We ran r²SCAN on SnTiHfO6 [P4_2nm] (remark: without LO-TO splitting) and found that its highest optical phonon frequency at Γ is 789 1/cm. We ran HSE06 with spin–orbit coupling on PbCaBa [Pnma] and found that its number density of carriers of each sign without doping at room temperature is 1.3e+16 cm⁻³, its number density of carriers of each sign without doping at 600 K is 1.5e+18 cm⁻³ and its number density of carriers of each sign without doping at 900 K is 1.1e+19 cm⁻³. We ran r2SCAN with spin–orbit coupling on n-type carriers in chalcopyrite SnMgAs2 [I-42d] and found that its maximum power factor divided by relaxation time at room temperature is 2.1 ×10¹⁰ W/(m K² s), its maximum power factor divided by relaxation time at 600 K is 14 ×10¹⁰ W/(m K² s) and its maximum power factor divided by relaxation time at 900 K is 38 ×10¹⁰ W/(m K² s). We ran r²SCAN on BaMgZnS3 [Cmcm] and found that its 1D u_rms(Ba) at 298 K is 0.114 Å, its 1D u_rms(Mg) at 298 K is 0.110 Å, its 1D u_rms(Zn) at 298 K is 0.098 Å and its 1D u_rms(S) at 298 K is 0.098 Å.